First-principles data

When B20 TcSi(100) surface is calculated with r²SCAN, the surface energy is 2.54 J m-2.